{"compound": "ZrTaNbWS₈", "space_group": "Cm", "method": "rev-vdW-DF2", "average volume per atom [Å³/atom]": 20}
{"compound": "ScZr₂NbC₄", "space_group": "P1̄", "method": "r2SCAN meta-GGA", "D(E) averaged from about 0.4 eV below to about 0.4 eV above EF [states/eV per atom]": 0.151, "ΔE vs. P2/m order [meV atom⁻¹]": -4.685}
{"compound": "AgCO₃", "space_group": "R3̄c", "method": "DFT-LDA", "D(E) averaged from about 0.2 eV below to about 0.2 eV above EF [states/eV per atom]": 0.511}
{"compound": "LaCoAl6", "space_group": "P4/mmm", "method": "BEEF-vdW", "average volume per atom [Å³/atom]": 19}
{"compound": "ordered Mg₀.₅Zn₀.₅Se", "space_group": "P3m1", "system": "[0001] axis strained uniaxially by +3%", "method": "vdW-DF-C09", "average electron effective mass [m_e]": 0.13}
{"compound": "Zr₂CrRh", "space_group": "Cmmm", "method": "r2SCAN meta-GGA", "density ρ [g cm⁻³]": 7.971, "nearest-neighbor distance averaged over all atoms [Å]": 2.804, "a-axis lattice constant [Å]": 6.566, "cell parameter along the b axis [Å]": 12.96, "c lattice constant [Å]": 3.303, "average nearest-neighbor distance at the 8-coordinate Cr site [Å]": 2.837}
{"compound": "CmPt₂", "space_group": "Fd3̄m", "method": "r2SCAN meta-GGA", "net magnetization [μB per atom]": 2.3}
{"compound": "IF3", "space_group": "P-1", "method": "vdW-DF-cx", "remark": "doubtful: it includes the strain energy of another functional's geometry", "formation energy from the elements [eV atom⁻¹]": -1.3}
{"compound": "CaLaRh₄Ge₄", "space_group": "P4/mmm", "method": "MACE-MPA-0 (machine-learned potential)", "formation energy from the elements [eV atom⁻¹]": -0.9}
{"compound": "Mn₃CoGa₄", "space_group": "P4/mmm", "system": "(110)-plane biaxial strain: +2%", "method": "PBEsol+DMFT", "max. long-lived d moment (PM state) [μB]": 2.723, "maximum short-time (τ = 0) d-shell moment [μB]": 3.088}
{"compound": "Mg₄Zn₂S₃Te₃", "space_group": "P3m1", "system": "using the Cd₄Zn₂S₃Te₃ cell parameters", "method": "GGA-PBEsol", "average electron effective mass [m_e]": 0.17}
{"compound": "Ga₂GeS₅", "space_group": "Cmcm", "method": "WC", "remark": "doubtful: it includes the strain energy of another functional's geometry", "formation energy from the elements [eV atom⁻¹]": -0.3}